Calculations on Cu3Sn in P63/mmc with PBE yield a density of states within about 0.4 eV of the Fermi level of 0.271 states/eV per atom. Calculations on Al6SnAu in P4/nmm (2/2 superlattice) with rSCAN (remark: doubtful: the k-mesh, or the interpolation on it, may be too coarse) yield a density of states within about 0.4 eV of the Fermi level of 0.397 states/eV per atom. With PBEsol, we obtain for Co2PdPtNi2 in P3m1 (1/1 superlattice) a density of states within about 0.4 eV of the Fermi level of 1.185 states/eV per atom, a spin polarisation near the Fermi level of -64.76 % and a largest spin moment on one atom of 1.867 μB. With LDA, we obtain for NbMoCSi in P3m1 a density of states within about 0.4 eV of the Fermi level of 0.618 states/eV per atom.